DFT results

crystal & space group & case & method & remark & formation energy [eV] \\
\hline
Ge3Si & P3m1 & neutral Ge-on-Si antisite (site 1 of 3), 36-atom cell, Ge-rich & DFT-PBEsol & doubtful: it includes the strain energy of another functional's geometry & 0.05 \\
Hf3Ti2NbN6 & Pm, no. 6 & neutral V_Hf (site 3 of 3), 24 atoms per supercell, pure elements as reference & MACE-MPA-0 (machine-learned potential) & - & 3.49 \\
Hf2TiCN2 & P3m1, no. 156 & neutral V_Hf (next to 6 N), 24 atoms per supercell, pure elements as reference & DFT-PBE & doubtful: it includes the strain energy of another functional's geometry & 3.31 \\
HfWN2 & P3, no. 143 & neutral V_W (site 3 of 3), 36 atoms per supercell, pure elements as reference & DFT (r2SCAN) & doubtful: it includes the strain energy of another functional's geometry & 1.56 \\
La2FeAlO6 & R-3, no. 148 & neutral V_Al, 40 atoms per supercell, pure elements as reference & r2SCAN+rVV10 & not the ground state & 8.05 \\
HfCoNiSi2 & C2/m, no. 12 & neutral V_Hf, 30 atoms per supercell, pure elements as reference & DFT-PBEsol & - & 3.99 \\
Y2TaNbO8 & C2, no. 5 & neutral V_O (site 4 of 4), 24 atoms per supercell, pure elements as reference & DFT-PBE & - & 6.11 \\
Ga2TeS & P-6m2, no. 187 & neutral Ga_i, +1.5% biaxial strain in the (0001) plane of the ordered structure, 32-atom supercell, referenced to the pure elements & PET-OMat-S+D3(BJ) (machine-learned potential) & - & 0.76 \\
wurtzite GaN & P6_3mc, no. 186 & neutral N_i, supercell of 36 atoms, under nitrogen-rich conditions & DFT-PBEsol & - & 4.59 \\
YPtGa3 & I-4m2 & neutral O interstitial, 25-atom cell, from the pure elements & DFT-PBEsol & - & -2.38 \\
W2SeTe3 & Pm, no. 6 & neutral V_Se (site 1 of 2), 24 atoms per supercell, pure elements as reference & PET-OMat-S (machine-learned potential) & doubtful: it includes the strain energy of another functional's geometry & 2.72 \\
SnSi2CGe2 & P3m1, no. 156 & neutral V_Si (next to 4 Ge), 24 atoms per supercell, pure elements as reference & DFT-PBEsol & - & 1.98 \\
TaC & P6_3mc, no. 186 & neutral V_C (site 2 of 2), supercell of 32 atoms, under tantalum-rich conditions & DFT-PBE & - & 1.39 \\
2H-SiC & - & neutral C_Si, supercell of 36 atoms, under carbon-rich conditions & MS2 & doubtful: it includes the strain energy of another functional's geometry & 3.11 \\
CaGa2P2 & P63/mmc & neutral H interstitial, 30-atom cell, from the pure elements & RPBE & doubtful: it includes the strain energy of another functional's geometry & 1.76 \\
As2S3 & C2/m & neutral S vacancy (site 3 of 3), 30-atom cell, As-rich & PBE+D3(BJ) & - & 1.05 \\
In2GaAlO6 & P-6m2, no. 187 & neutral Al_In, 30 atoms per supercell, pure elements as reference & SevenNet-0 (machine-learned potential) & - & -2.94 \\
BaSrAl8 & C2/m, no. 12 & neutral V_Al (site 3 of 3), 30 atoms per supercell, pure elements as reference & PET-OMat-S (machine-learned potential) & - & 1.06 \\
skutterudite CoAs3 & - & neutral Co_i, supercell of 32 atoms, under cobalt-rich conditions & DFT-PBE & - & 1.38 \\
In2Al4NP5 & P1, no. 1 & neutral V_Al (site 3 of 4), 24 atoms per supercell, pure elements as reference & DFT-PBEsol & doubtful & 2.72 \\
α-SnO & - & neutral V_Sn, supercell of 32 atoms, under tin-rich conditions & PET-MAD-S 1.6 (machine-learned potential) & doubtful: it includes the strain energy of another functional's geometry & 2.51 \\
Ti4CdAlC2 & P-6m2, no. 187 & neutral V_Cd, 32 atoms per supercell, pure elements as reference & PET-OMAD-S (machine-learned potential) & - & 1.65 \\
Zr2CS MAX phase & - & neutral V_S, 32 atoms per supercell, pure elements as reference & DFT (r2SCAN) & - & 4.51 \\
In2Ga3Al2As7 & P1, no. 1 & neutral In_Al (site 2 of 2), 28 atoms per supercell, pure elements as reference & SevenNet-l3i5 (machine-learned potential) & - & 0.54 \\